{"compound": "rhombohedral perovskite lanthanum aluminum oxide", "system": "under an applied pressure of 2 GPa", "method": "GGA-PBE", "remark": "doubtful: it includes the strain energy of another functional's geometry", "relative enthalpy ΔH vs. the Imma polymorph [meV/atom]": -0.010}
{"compound": "hexagonal SnSi2", "space_group": "P6/mmm", "system": "under an applied pressure of 3 GPa", "method": "PW91", "remark": "doubtful: it includes the strain energy of another functional's geometry", "relative enthalpy ΔH vs. the Imma polymorph [meV/atom]": 259.9}